Computed values

Q: What does TASK give for P on Si's site with added H near the interface of SiO2 on Si0.75Ge0.25(001) strained to Si (3.5 angstroms inside the Si0.75Ge0.25 from interface 1) (remark: one site in one model; shallow levels aren't counted; the passivant doesn't stay bonded at the defect)?
A: The lowest-energy charge state over the entire Si0.75Ge0.25 bandgap is 0.00 e.